Computed values

Within HSE06 hybrid DFT, AlCoMnRh [P4_2/mmc] is found to have a calculated energy gap of 0.00 eV.

Within rSCAN, As2O2Pt [R-3m] is found to have a calculated energy gap of 0.00 eV.

CO2 [P4_2/mnm] (relaxed from P41212) was studied in GW (G0W0@HSE06), where its calculated energy gap equals 10.99 eV.

S8Sb3V [R-3m] was studied in HSE06+D3(BJ), where its calculated energy gap equals 0.00 eV.

Within DD-r²SCANH, I2Br [C2] (remark: doubtful: differences from other cells or methods may come from unequal k-meshes, smearings or other settings) is found to have a calculated energy gap of 2.17 eV.

CuAgBiO3 [Pc] was studied in HSE06 hybrid DFT, where its calculated energy gap equals 0.40 eV.

Cu3Hf2Ni3 [R32] was studied in DFT (PBEsol), where its calculated energy gap equals 0.00 eV.

ilmenite MgO3Sn was studied in DFT-LDA, where its calculated energy gap equals 2.88 eV. As measured, MgO3Sn (phase not stated) has an optical gap of 3.38 eV (film, direct allowed, spray-deposited from 1:1 Mg:Sn solution, annealed at 500 C, Tauc plot).